Simulation summary

| Crystal | Space group | Case | Theory | Remark | Result |
|---|---|---|---|---|---|
| ZrO2 in the tetragonal P42/nmc phase with 12.5% indium and 12.5% niobium substitution on the cation sublattice | - | zero stress, one Zr24In4Nb4O64 special quasirandom structure (SQS) | LDA | not checked against measurements | shortest pseudocubic lattice parameter 5.030 angstrom; intermediate pseudocubic lattice parameter 5.035 angstrom; pseudocubic long-axis length 5.153 angstrom |
| Si-N cleavage in SiH2(NH2)-NHSiH3 (cluster model of H-rich nitride or polysilazane, water as reactant and solvent, assisted by H3PO4) | - | 3 additional explicit H₂O, etchant at 1 mol L⁻¹, associative reaction path | ωB97M-V/SMD//B3LYP-D4 | this method missed its lab check | ΔE(IM3, adduct) relative to separated reactants -103.9 kJ mol⁻¹; relative electronic energy of the H-transfer transition state TS4 (separated reactants as zero) -100.5 kJ mol⁻¹; relative electronic energy of intermediate 4 (adduct, separated reactants = 0) -107.8 kJ mol⁻¹; ΔEel(TS5, Si–O cleavage) vs. separated reactants -94.8 kJ mol⁻¹; electronic energy change from the separated reactants to the fifth intermediate (an adduct) -111.2 kJ mol⁻¹; ΔE_elec of the product complex vs. separated reactants -125.2 kJ mol⁻¹ |
| ordered Hf0.5Zr0.5O2 | Pc | complex formed by an Y atom occupying a Hf lattice site and an O vacancy, +1 charge state, polar o-phase, Hf and Zr ordered on alternate (001) planes, O site with O–Hf = 2.04–2.13 Å (×2) and O–Zr = 2.17 Å (×1) | r2SCAN | - | q_Bader(Hf) for one atom 3.1 Å from the defect center 2.60 e; q_Bader(O) for one atom 3.1 Å from the defect center -1.31 e; q_Bader(Zr) for one atom 3.1 Å from the defect center 2.62 e; q_Bader(O) for one atom 3.2 Å from the defect center -1.36 e; q_Bader(O) for one atom 3.3 Å from the defect center -1.34 e; q_Bader(O) for one atom 3.4 Å from the defect center -1.34 e |
| the aqueous cleavage of the Si-N bond of Si(OSiH3)2(NH2)-NHSiH3 (a cluster model of silicon oxynitride) by water (helped by H3PO4) | - | 3 further explicit waters, etchant at 1 mol/L, associative path | ωB97M-V/SMD//B3LYP-D4 | this method missed its lab check; probably overstates the barrier, as another protonated group would leave first; ωB97M-V's Si-N barriers are far below those from measured etch rates | gas-phase electronic contribution to ΔG‡ at 25 °C 115.8 kJ mol⁻¹; continuum solvation correction ΔΔG_solv to the free-energy barrier at 25 °C -67.9 kJ mol⁻¹; ΔZPE term of the free-energy barrier ΔG‡ at 25 °C -6.5 kJ mol⁻¹; thermal enthalpy contribution to ΔG‡ at 25 °C -2.4 kJ mol⁻¹; -TΔS term in the Gibbs free energy barrier at 25 °C 4.9 kJ mol⁻¹ |
| La2NiGa10 | I4/mmm | r2SCAN-optimized geometry | LAK + Boltzmann transport with a constant mean free path | the same calculation in r2SCAN missed its lab check; a component's sign depends on the scattering that is assumed; so anisotropic that a polycrystal's value can lie far from the mean | ordinary Hall coefficient for B ∥ a and ωcτ ≪ 1 at 295 K (RH < 0 for electrons) 18.7 ×10⁻¹⁰ m³/C; low-field ordinary Hall coefficient RH at 295 K for B ∥ c -1.30 ×10⁻¹⁰ m³/C; ordinary ⟨RH⟩ (295 K, B → 0, orientation average) 12.0 ×10⁻¹⁰ m³/C |
| breakup of free Zr(OH)2⁺ into the OH⁺ fragment ion and its neutral partner Zr(OH) | - | - | ωB97M-V//ωB97X-D3(BJ) | not checked against measurements | dissociation energy at 0 K 12.25 eV |
| a-In–Ga–Zn–O with cation ratio In:Ga:Zn = 3:1:2 | - | O atom (bonded to 3 In and 1 Zn; 2.94 Å from the defect) at an O vacancy holding one H (charge +1; as H on metal; the missing O was bonded to 2 In, 1 Ga and 1 Zn; nearest metals Zn at 2.0 Å, In at 2.1 Å, Ga at 2.3 Å, In at 2.5 Å and Zn at 3.2 Å) | LAK on r2SCAN geometries | such values missed their lab check; a learned potential made the glass; the sign means little, as η is near 1 | ¹⁷O quadrupolar coupling constant C_Q 2.00 MHz |
| dinickel silicide | Pnma | interstitial H, energetically preferred site, H with 5 Ni and 1 Si neighbors, referenced to H2 gas | r2SCAN | not checked against measurements | energy of solution ΔE_sol (ZPE not included) 0.98 eV; ZPE-corrected solution energy 0.99 eV |
| N2H4* → NH2NH* + H* on Ir(111) precovered with 7.8 NH/nm² | - | in-plane cell area 1.03 nm² | RPBE//rev-vdW-DF2 | - | ETS(covered) − ETS(clean), both relative to the gas phase 1.20 eV |
| gas-phase dissociative electron attachment e⁻ + Mo(NtBu)2(NMe2) → Mo(NtBu)(NMe2) + NtBu⁻ | - | - | B2GP-PLYP-D3(BJ)//ωB97X-D3(BJ) | not checked against measurements | Eth (thermochemical, 0 K) 5.04 eV |
| amorphous Al2O3 with 7.2 OH per nm² | - | tetrakis(dimethylamido)hafnium adsorbed on a full inhibitor layer of acetic acid (bound by AcOH + OH* → C2H3O2* + H2O; 5.4 per nm²), less one molecule per cell,, 1.11 nm² cell | transition-state theory on r2SCAN+rVV10 | not checked against measurements; one patch of a glass that a learned potential made; the reference layer relaxed to a lower form; the slab has a lower form; with estimated vibrations | log10 of the first-order rate constant for molecular desorption in s⁻¹ at 150 °C 11.3 |
| gas-phase reaction Li(NH2) → Li + NH2 | - | - | CCSD(T)//PBE0-D3(BJ) | not checked against measurements | bond dissociation enthalpy at 298 K 304.1 kJ mol⁻¹ |